Simulation summary

According to HSE06, a nanosheet of carbon (C) (uniaxially strained in-plane by -2%, normal to a shortest lattice vector) (remark: doubtful) has a vacuum work function of 4.20 eV.

According to LDA, a sheet of TiSSe (+2.4% uniaxial strain in its plane, at right angles to a shortest lattice vector) (remark: doubtful) has a vacuum work function of 5.76 eV.

At the PBEsol level, a nanosheet of ordered W₀.₂₅Mo₀.₇₅Se₀.₂₅Te₁.₇₅ (remark: doubtful) shows a vacuum work function of 4.50 eV.

According to optB88-vdW, a nanosheet of S4 Sn1 Ti1 (remark: doubtful) has a vacuum work function of 6.56 eV.